At the level of a mean-field microkinetic model on rev-vdW-DF2 (worse than guessing on published processes), thermal ALD of ScSi on Sc/Si-terminated ScSi(010) (axes c < a < b) from Sc(Me-amd)Cp2, then SiCl4, then H2 (doses: 10 Pa for 2 s then 100 Pa for 10 s then 100 Pa for 10 s, with 5 s purges, Me-amd: N,N'-dimethylacetamidinate) (remark: this model missed its lab check; the model has no silicide that is richer in Si; the precursor already loosens a ligand as it lands; the model has no sink for the precursor's carbon, so any that stays limits growth; some by-products' volatility is assumed; saturation is unsure, as dense layers rebuild the surface; no growth of ScSi, with solid ScN favoured; that may be false, as this functional puts deposition too far uphill) shows a net Sc loading per cycle at T = 300 °C of 0.00 atoms/nm² and a net Sc loading per cycle at T = 400 °C of 0.060 atoms/nm².